DFT results

crystal	space group	system	method	result
Ga₇AlAs₈	F4̄3m, #216	chlorine interstitial (Clᵢ), ordered alloy	r2SCAN	chlorine Bader net charge at a total defect charge of +1 -0.74 e; chlorine Bader net charge at a total defect charge of -1 -0.87 e
rhombohedral lanthanum aluminate	R3̄c, #167	chlorine interstitial (Clᵢ)	r2SCAN	chlorine Bader net charge at a total defect charge of +3 0.73 e